formula, symmetry, case, functional, specific surface energy [J/m²]
AsTeTi, No. 71, "(011) slab, outermost layer Te, subsurface As", DFT-r2SCAN, 0.3
vanadium diarsenide, No. 12, "(10-1) slab, outermost layer As, subsurface As and V", DFT-r2SCAN, 1.0
GeN3Sr3, No. 148, "(0001) slab, outermost layer 3 Sr, subsurface Ge", DFT-r2SCAN, 0.7
HfSi2Zr2, No. 127, "(201) slab, outermost layer Si, subsurface Zr", DFT-r2SCAN, 2.0
N4Ti3V, No. 65, "(110) slab, outermost layer half a layer of Ti, subsurface 2 N", DFT-r2SCAN, 3.1
La3Co2Zn2, C2/m, "(20-1) surface, ending in half a plane of La over LaZn", DFT-r2SCAN, 0.9
beta-arsenic(III) telluride, -, "(0001) slab, outermost layer Te, subsurface As", r2SCAN+rVV10, 0.2
delta2-molybdenum mononitride, -, "(10-11) slab, outermost layer half a layer of Mo, subsurface N", DFT-r2SCAN, 2.3